Calculated properties

formula; symmetry; functional; B0 [GPa]; expt.
Nb4W5; No. 139; r²SCAN; 250; -
HfTiNi6; No. 194; r²SCAN; 205; -
Tm4B3C4; P-1; r²SCAN; 136; -
Ag2Au3Zn3; No. 71; GGA-PBEsol; 137; -
In4Se3S2; C2/m; r²SCAN+rVV10; 51; -
CsCl-type strontium oxide; -; r²SCAN; 102; SrO (phase not stated): bulk modulus = 86.5 GPa (160 K, from single-crystal elastic constants)
Sn3Te; No. 123; r²SCAN+rVV10; 52; -
ZrMoN2; No. 194; r²SCAN; 292; -
Zr2NiAs; No. 11; r²SCAN; 151; -
ZnSiBi2; No. 115; r²SCAN+rVV10; 49; -
Li3Mn2(P2O7)2; No. 1; r²SCAN; 72; -
Cu2CdSnSe3S; Cm; r²SCAN; 63; -
Ba2YIrO6; Fm-3m; r²SCAN; 153; -
Ca2YSbO6; No. 14; r²SCAN; 149; -
CrMnSi2; No. 4; r²SCAN; 198; -
NiTaO3; P-1; r²SCAN+U; 195; -